DFT results

When Fe₂BaS₃ in #26 is calculated with r2SCAN meta-GGA, the density is 4.25 g/cc, the decomposition energy ΔE_d (compound minus competing phases) is -25 meV/atom and the cohesive energy of the solid is 4.61 eV atom⁻¹.
We ran r²SCANh on Pd₂Ba₂CsSi₁₅ in #216 and found that its density is 4.05 g/cc and its decomposition energy ΔE_d (compound minus competing phases) is 100 meV/atom.
When MoNbN in #109 is calculated with r2SCAN meta-GGA, the density is 8.93 g/cc, the decomposition energy ΔE_d (compound minus competing phases) is 212 meV/atom, the cohesive energy of the solid is 6.30 eV atom⁻¹ and the density of states at the Fermi energy is 0.35 per eV per atom.
When CoNd₂Ge₂ in #12 is calculated with r2SCAN meta-GGA, the density is 7.47 g/cc, the decomposition energy ΔE_d (compound minus competing phases) is 54 meV/atom and the density of states at the Fermi energy is 0.51 per eV per atom.
We ran r2SCAN meta-GGA on IrOs₃Ba₂B₃C in #25 and found that its density is 10.03 g/cc, its cohesive energy of the solid is 6.40 eV atom⁻¹ and its density of states at the Fermi energy is 0.518 per eV per atom.
We ran r2SCAN meta-GGA on Rb₃PO₄ in #62 and found that its density is 3.83 g/cc, its decomposition energy ΔE_d (compound minus competing phases) is -200 meV/atom and its cohesive energy of the solid is 4.48 eV atom⁻¹.
When HgMg₂Bi₂CaNa₆O₁₂ in #3 is calculated with r2SCAN meta-GGA, the density is 5.73 g/cc and the cohesive energy of the solid is 3.93 eV atom⁻¹.
We ran r2SCAN meta-GGA on GaSi₂As in #160 and found that its density is 3.90 g/cc and its decomposition energy ΔE_d (compound minus competing phases) is 31 meV/atom.
We ran r2SCAN meta-GGA on Be₁₁Zn₂S₁₂ in #119 and found that its density is 2.74 g/cc, its decomposition energy ΔE_d (compound minus competing phases) is 57 meV/atom and its cohesive energy of the solid is 4.30 eV atom⁻¹.
When CaLi₃SbO₅ in #2 is calculated with r2SCAN meta-GGA, the density is 4.11 g/cc and the cohesive energy of the solid is 4.60 eV atom⁻¹.
We ran r2SCAN meta-GGA on orthorhombic-I ZrO₂ and found that its density is 6.04 g/cc, its decomposition energy ΔE_d (compound minus competing phases) is 13 meV/atom and its cohesive energy of the solid is 7.52 eV atom⁻¹. Experimentally, ZrO2 (monoclinic, P21/c) has a cohesive energy of 7.63 eV per atom (atomization enthalpy at 298 K, thermochemical cycle). Experimentally, ZrO2 (phase not stated) has a density of 5.9 g/cm³ (ceramic, printed as specific gravity).
When MgSb₂ in #98 is calculated with r2SCAN meta-GGA, the density is 4.74 g/cc, the decomposition energy ΔE_d (compound minus competing phases) is 28 meV/atom and the cohesive energy of the solid is 2.53 eV atom⁻¹.
When Cr₃LaO₆ in #63 is calculated with r²SCAN+U, the density is 5.11 g/cc.
When Mg2GeS3 in P-3m1 is calculated with r2SCAN meta-GGA, the density is 3.24 g/cc, the decomposition energy ΔE_d (compound minus competing phases) is 116 meV/atom and the cohesive energy of the solid is 3.82 eV atom⁻¹.
We ran r2SCAN meta-GGA on Ni₃Ge₂ in #51 and found that its density is 8.53 g/cc, its decomposition energy ΔE_d (compound minus competing phases) is 10 meV/atom, its cohesive energy of the solid is 4.60 eV atom⁻¹ and its density of states at the Fermi energy is 0.52 per eV per atom.
When (SF3)(BF4) in Pnma is calculated with r2SCAN meta-GGA, the density is 2.44 g/cc, the decomposition energy ΔE_d (compound minus competing phases) is -33 meV/atom and the cohesive energy of the solid is 4.02 eV atom⁻¹.